First-principles data

When rhombohedral Hf₂TiSnB₄ in R3̄m is calculated with DFT (PBEsol), the volume per atom is 12.1 Å^3/atom.
When Fe2Pt2O7 in P-1 (gap: G0W0, wavelength: 589, thickness: 500) is calculated with an independent-particle absorption spectrum (r²SCAN+U, shifted to G0W0's gap), the calculated absorption onset relative to the band gap is 0.27 eV, the optical constant n at 589 nm is 3.02 and the birefringence at 589 nm is 0.167.
When Ba3Bi4O12 in Im-3 is calculated with DFT (PBEsol), the volume per atom is 16.4 Å^3/atom.
When triclinic Pb₃MoO₆ in P1̄ (gap: HSE06, wavelength: 200, period: 100, width: 30, height: 150) is calculated with Meep, on r²SCAN with the gap of HSE06, the wire grid polariser extinction ratio (ER) at 200 nm is 40.5 dB and the wire-grid pass-axis transmission (200 nm) is 28 %.
When zircon scandium vanadate is calculated with r²SCAN+rVV10, the magnetization M is 0.00 μ_B/atom.
When SrBi2Se4 in R-3m is calculated with AMSET (on HSE06's bands), the electron mobility in the photodiode is 121.6 cm²/Vs and the hole mobility in the photodiode is 27.6 cm²/Vs.
When orthorhombic molybdenum disilicide in Cccm is calculated with Boltzmann equation in r²SCAN (remark: without scattering by electrons), the r2SCAN Boltzmann-transport lattice thermal conductivity anisotropy (highest/lowest direction) at 300 K is 1.38, the lowest directional κ_L at 300 K (r2SCAN, phonon BTE) is 19.60 W/m·K and the average κ_L (r2SCAN, 300 K) is 23.5 W/m·K. In experiments on MoSi2 (tetragonal, I4/mmm), the thermal conductivity is 49 W/(m K).
When hexagonal Nb₂VMoSe₆ in P6₃22 is calculated with r2SCAN meta-GGA, the bulk modulus B_0 is 74 GPa.
We ran r²SCAN, Reuss's bound at 300 K on cubic VCrAlGe in F4̄3m and found that its bulk modulus (Reuss bound) at 300 K calculated with r²SCAN is 99.5 GPa.
We ran r2SCAN meta-GGA on tetragonal Ni₃Be₂Zn in P4/mmm and found that its shear modulus μ is 106 GPa and its Young's modulus is 268 GPa.
We ran HSE06 hybrid DFT on LuScPtB3C3Bi in R3 (remark: without spin-orbit coupling) and found that its calculated VBM–CBM gap is 0.22 eV.
We ran HSE06+D3 on Al2SiTe in I-42d and found that its volume per atom is 25.3 Å^3/atom.
When triclinic Ca₂CuOsO₆ in P1̄ is calculated with r²SCAN+U, the volume per atom is 11.6 Å^3/atom.
When the orthorhombic NaScTi₇O₁₆(012) surface in Pmm2 is calculated with r2SCAN meta-GGA (remark: may be polar), the E_surf is 0.47 J/m².
When rhombohedral SrNi₂As in R3̄m is calculated with DFT (PBEsol), the volume per atom is 18.3 Å^3/atom.
We ran DFT (PBEsol) on the tetragonal Mo₂TcGe(111) surface in P4₂/mmc and found that its work function Φ is 4.34 eV.
We ran HSE06 hybrid DFT on TlAg3S2 in P-3m1 and found that its calculated direct band gap is 2.21 eV.
We ran r2SCAN meta-GGA on the (110) surface of HgP2 in Pna21 and found that its valence band maximum below the vacuum level is 5.02 eV.
When the monoclinic Gd₂Fe₃Ni₇(112) surface in C2/m is calculated with r2SCAN meta-GGA, the work function Φ is 3.88 eV.
We ran r2SCAN meta-GGA on the orthorhombic TbReCo(011) surface in Imma and found that its work function Φ is 2.89 eV.
When Na3VOS3 in Cmc21 is calculated with HSE06 hybrid DFT, the calculated VBM–CBM gap is 2.92 eV.
We ran r²SCAN+U on tetragonal Cu₄ZnV₂O₈ in P4̄ and found that its volume per atom is 12.2 Å^3/atom.
We ran r²SCAN+rVV10 on monoclinic Si₃As₄O₁₂ in C2 and found that its dn_avg/dP is 21.37 10⁻³ per GPa, its max. stress optical coefficient (SOC) is 27.6 per TPa, its maximum acousto-optic figure of merit M_2 for longitudinal waves is 39.71 10⁻¹⁵ s³/kg and its maximum n⁷p²/(ρv) for Brillouin scattering is 847.6 10⁻⁹ m² s/kg.
We ran HSE06+D3 on Cd2AuGaTe4 in I-42m and found that its calculated VBM–CBM gap is 1.02 eV.
We ran r2SCAN meta-GGA on K4Ga4Sn12Ge7 in P-43n and found that its bulk modulus B_0 is 45 GPa.
We ran HSE06 hybrid DFT on orthorhombic Pb₂Se₁₁ in P2₁2₁2 and found that its calculated direct band gap is 1.76 eV and its calculated fundamental gap including spin–orbit effects is 1.64 eV.
We ran r²SCAN+rVV10 on hexagonal Cs₃LiZnGaSb₃ in P6̄ and found that its calculated direct band gap is 1.10 eV.
We ran r2SCAN meta-GGA on monoclinic Y₃AgCuAuTe₆ in Cm and found that its lattice thermal conductivity along the a axis at 300 K from the Boltzmann transport equation with r2SCAN is 0.69 W/m·K, its lattice thermal conductivity along the b axis at 300 K (BTE, r2SCAN) is 1.02 W/m·K, its c-axis lattice thermal conductivity at 300 K from the Boltzmann transport equation with r2SCAN is 0.68 W/m·K, its Λ at κ_cum/κ_L = 0.5 (r2SCAN phonon BTE, 300 K) is 59.3 nm, its κ_L (avg., isotopically pure, 300 K, r2SCAN-BTE) is 0.84 W/m·K and its four-phonon scattering fraction for heat-carrying modes at 300 K from the Boltzmann transport equation with r2SCAN is 9.8 %.
When rhombohedral Cd₆TeO₆F₆ in R3̄ is calculated with r2SCAN meta-GGA, the calculated VBM–CBM gap is 1.66 eV.
We ran r2SCAN meta-GGA on Sc3AlN in Pm-3m and found that its formation energy is -1.20 eV/atom.
When hexagonal niobium diboride (spin-orbit: if heavy) is calculated with isotropic Eliashberg theory in r²SCAN, the isotropic Eliashberg T_c is 12.4 K. Experiment gives NbB2 (P6/mmm) a superconducting temperature of 0.6 K (AlB2 type).
We ran LDA against the same mixture relaxed again on rhombohedral ZnAlSbTe in R3m (compare: mixture) and found that its energy above the competing phase assemblage in the local-density approximation is 8 meV/atom.